Calculated properties

Hg2 O7 Pd2 (111) (space group Fd3̄m, #227), slab: large; RPBE; E_ads of OH (RPBE): 1.54 eV
C3 N6 Sc2 (space group R3̄c, #167); r2SCAN; B_0: 88 GPa
Ni16VSi7O32 (space group P-43m); r2SCAN+U; shear modulus of elasticity: 103 GPa; Young's modulus: 267 GPa
PtCd4 (space group Im-3m); r2SCAN; density: 8.87 g/cm³; decomposition energy (negative if stable): -12 meV atom⁻¹; energy of cohesion: 2.26 eV/atom; DOS at E_F: 0.23 per eV per atom